{"compound": "half-Heusler IrTaGe", "system": "(110)-oriented surface", "method": "r2SCAN meta-GGA", "surface energy [J/m^2]": 2.60}
{"compound": "Al2Fe4WTi", "space_group": "P4/mmm", "system": "(112)-oriented surface, without spin polarization", "method": "r2SCAN meta-GGA", "surface energy [J/m^2]": 3.23}
{"compound": "CuRbTe", "space_group": "Cmcm", "system": "(101)-oriented surface", "method": "r2SCAN meta-GGA", "surface energy [J/m^2]": 0.18}
{"compound": "Ga2Nd2SrO7", "space_group": "Cc", "system": "(51-1)-oriented surface", "method": "r2SCAN meta-GGA", "surface energy [J/m^2]": 1.35}
{"compound": "PdZr5Ge2", "space_group": "Cmcm", "system": "(110)-oriented surface", "method": "r2SCAN meta-GGA", "surface energy [J/m^2]": 1.88}
{"compound": "PbNi11Zr36N12", "space_group": "Pmm2", "system": "(001)-oriented surface, without spin polarization", "method": "r2SCAN meta-GGA", "surface energy [J/m^2]": 2.09}
{"compound": "LuLaSe3", "space_group": "Pnma", "system": "(301)-oriented surface", "method": "r²SCAN+rVV10", "surface energy [J/m^2]": 0.84}
{"compound": "BiLuNa2Te4", "space_group": "Imma", "system": "(112)-oriented surface", "method": "r²SCAN+rVV10", "surface energy [J/m^2]": 0.54}
{"compound": "Ba4Y3F17", "space_group": "R-3", "system": "(11-20) surface", "method": "r2SCAN meta-GGA", "surface energy [J/m^2]": 0.61}
{"compound": "Hf2ZrOs4Ir2Al2Si", "space_group": "P-3m1", "system": "(0001) surface", "method": "r2SCAN meta-GGA", "remark": "may be polar", "surface energy [J/m^2]": 2.73}
{"compound": "NiWB", "space_group": "Pnma", "system": "(210)-oriented surface, without spin polarization", "method": "r2SCAN meta-GGA", "surface energy [J/m^2]": 2.98}
{"compound": "TaTi3O3N", "space_group": "Pmm2", "system": "(011)-oriented surface", "method": "r2SCAN meta-GGA", "surface energy [J/m^2]": 2.19}
{"compound": "bismuth telluride", "space_group": "P63mc", "system": "(10-10)-oriented surface", "method": "r²SCAN+D4", "surface energy [J/m^2]": 0.47}
{"compound": "CsYTe4", "space_group": "P4/nbm", "system": "(001) surface", "method": "r²SCAN+rVV10", "remark": "may be polar", "surface energy [J/m^2]": 0.63}
{"compound": "V6Sr10O25", "space_group": "P-6", "system": "(10-10)-oriented surface", "method": "r²SCAN+rVV10", "surface energy [J/m^2]": 0.85}
{"compound": "Pb17K14O24", "space_group": "P1", "system": "(011)-oriented surface", "method": "r2SCAN meta-GGA", "surface energy [J/m^2]": 0.36}